When the reaction [C7H5O2]* + HfCl4 → Cl* + [C7H5O2]HfCl3* at a full inhibitor layer of benzoic acid (bound by PhCOOH + OH* → C7H5O2* + H2O; 5.0 per nm²) on amorphous HfO2 with 6.7 OH per nm² (1.19 nm² cell, gas at 10 Pa) is calculated with transition-state theory on optB88-vdW//r²SCAN+rVV10 (remark: not checked against measurements; from a constrained structure, not a true saddle; one patch of a glass that a learned potential made; with estimated vibrations), the k$_B$ T² d ln k/dT for the reaction from the adsorbed state at 250 °C is 3.68 eV, the base-10 logarithm of the unimolecular rate constant from the adsorbed state in s⁻¹ at 250 °C is -24.0 and the log10 of the reaction probability per surface collision at 250 °C is -36.1. We ran rev-vdW-DF2//r²SCAN+rVV10 on the reaction O-H* + CoCp(CO)2 → O-Co(CO)2* + CpH (CoCp(CO)2 = dicarbonyl(cyclopentadienyl)cobalt) on TiN(111) terminated by a full O overlayer where the next N plane would sit, with one H per three O (0.93 nm² surface unit cell) (remark: not checked against measurements; a structure isn't fully relaxed) and found that its ΔE$_r$ for forming the adsorbed products from the non-interacting reactants is 0.20 eV and its by-product desorption energy is 0.90 eV. We ran ωB97M-V//r²SCAN+rVV10 on the reaction Ru(PhEt)(Et-chd) → RuC16H22(H)* (in which its Ru-C bond parts, with what it took from the surface in brackets; Ru(PhEt)(Et-chd) = (1-ethyl-1,4-cyclohexadiene)(ethylbenzene)ruthenium) on SiO$_2$(101) in the α-cristobalite phase functionalized with Si-H groups at 4.9 nm⁻² (1.63 nm² surface unit cell) (remark: not checked against measurements) and found that its ΔE$_r$ for forming the adsorbed products from the non-interacting reactants is -0.40 eV.